BN adsorbate on the Al/Ni-terminated NiAl(110) facet by rev-vdW-DF2 => minimum bond length from adsorbed-species boron to surface nickel 1.96 angstrom, minimum bond length from adsorbed-species boron to surface aluminum 2.22 angstrom, minimum bond length from adsorbed-species nitrogen to surface aluminum 1.99 angstrom, minimum bond length from adsorbed-species nitrogen to surface nickel 2.00 angstrom, d(B–N) in the adsorbate 1.38 angstrom